1. CuCN (copper(I) cyanide) in P6mm, no. 183: rev-vdW-DF2 (remark: doubtful: two programs disagree under rev-vdW-DF2) conduction-band effective mass 0.34 m_0
2. C4H5IN2O in P-1, at 2 GPa: r²SCAN+D3(BJ) (remark: doubtful) conduction-band effective mass 1.44 m_0
3. Ba3Y4O9 in R3, no. 146: GGA-PBEsol conduction-band effective mass 0.53 m_0
4. Ga4SiC4 in P63mc, -0.75% biaxial strain in the (0001) plane: GLLB-SC conduction-band effective mass 0.31 m_0